First-principles data

r²SCAN+U run on orthorhombic AgNiFeSnO₅ (Pmn2₁) finished: site magnetic moment (max.) = 3.73 Bohr magnetons
r²SCAN+rVV10 run on orthorhombic Bi₂TaO₅ (Immm) finished: site magnetic moment (max.) = 0.05 Bohr magnetons, saturation magnetic polarisation J_s = 0.07 T, magnitude of the spin polarization at the Fermi level = 48 %
r2SCAN run on rhombohedral HgCoS₂ (R3m) finished: site magnetic moment (max.) = 2.31 Bohr magnetons, saturation magnetic polarisation J_s = 0.00 T, magnetic energy difference ΔE = E_other − E_FM (lowest-energy other order) = -94 meV per magnetic atom
r2SCAN run on Fe3Rh4In (Im-3m) finished: site magnetic moment (max.) = 3.46 Bohr magnetons, saturation magnetic polarisation J_s = 1.37 T, magnitude of the spin polarization at the Fermi level = 74 %, magnetic energy difference ΔE = E_other − E_FM (lowest-energy other order) = 28 meV per magnetic atom
r2SCAN run on Ni2Pd2Pt (R-3m) finished: site magnetic moment (max.) = 1.11 Bohr magnetons, saturation magnetic polarisation J_s = 0.00 T, magnitude of the spin polarization at the Fermi level = 0.00 %, magnetic energy difference ΔE = E_other − E_FM (lowest-energy other order) = -6 meV per magnetic atom
r2SCAN run on tetragonal Fe₂CoB₂ (P4/mbm) finished: site magnetic moment (max.) = 2.35 Bohr magnetons, saturation magnetic polarisation J_s = 1.68 T, magnitude of the spin polarization at the Fermi level = 45 %, magnetic energy difference ΔE = E_other − E_FM (lowest-energy other order) = 116 meV per magnetic atom
r2SCAN run on trigonal HfMnNiZn₂Ge₄ (P3m1) (remark: the magnetic order is undecided) finished: site magnetic moment (max.) = 3.91 Bohr magnetons, magnitude of the spin polarization at the Fermi level = 14 %
r2SCAN run on Fe2Al5Ge3 (R-3m) finished: site magnetic moment (max.) = 2.04 Bohr magnetons, saturation magnetic polarisation J_s = 0.32 T, magnitude of the spin polarization at the Fermi level = 17 %, magnetic energy difference ΔE = E_other − E_FM (lowest-energy other order) = 155 meV per magnetic atom
r²SCAN+U run on tetragonal FeSbO₄ (P4̄2₁m) finished: site magnetic moment (max.) = 4.01 Bohr magnetons, saturation magnetic polarisation J_s = 0.00 T, magnetic energy difference ΔE = E_other − E_FM (lowest-energy other order) = -87 meV per magnetic atom
r2SCAN run on cubic LiMn₂In (F4̄3m) finished: site magnetic moment (max.) = 4.13 Bohr magnetons, saturation magnetic polarisation J_s = 0.05 T, magnitude of the spin polarization at the Fermi level = 29 %, magnetic energy difference ΔE = E_other − E_FM (lowest-energy other order) = -296 meV per magnetic atom
HSE06 run on MnGeO4 (I41md) finished: site magnetic moment (max.) = 2.57 Bohr magnetons, saturation magnetic polarisation J_s = 0.00 T, magnetic energy difference ΔE = E_other − E_FM (lowest-energy other order) = -13 meV per magnetic atom
r²SCAN+U run on Ag2Fe2ZrO5 (C2/m) finished: site magnetic moment (max.) = 3.92 Bohr magnetons, saturation magnetic polarisation J_s = 0.00 T, magnitude of the spin polarization at the Fermi level = 0.00 %, magnetic energy difference ΔE = E_other − E_FM (lowest-energy other order) = -92 meV per magnetic atom
r²SCAN+U run on triclinic Ni₂InGaO₅ (P1̄) finished: site magnetic moment (max.) = 1.71 Bohr magnetons, saturation magnetic polarisation J_s = 0.12 T, magnetic energy difference ΔE = E_other − E_FM (lowest-energy other order) = -26 meV per magnetic atom
r2SCAN run on ScTa3Fe6Co2 (P3m1) finished: site magnetic moment (max.) = 2.53 Bohr magnetons, saturation magnetic polarisation J_s = 1.12 T, magnitude of the spin polarization at the Fermi level = 4 %, magnetic energy difference ΔE = E_other − E_FM (lowest-energy other order) = 12.3 meV per magnetic atom
r²SCAN+rVV10 run on triclinic Cu₃Pd(P₂O₇)₂ (P1̄) finished: site magnetic moment (max.) = 0.70 Bohr magnetons, saturation magnetic polarisation J_s = 0.00 T, magnetic energy difference ΔE = E_other − E_FM (lowest-energy other order) = -13 meV per magnetic atom
r2SCAN run on triclinic RbNiO₂ (P1̄) finished: site magnetic moment (max.) = 0.73 Bohr magnetons, saturation magnetic polarisation J_s = 0.00 T, magnetic energy difference ΔE = E_other − E_FM (lowest-energy other order) = -14 meV per magnetic atom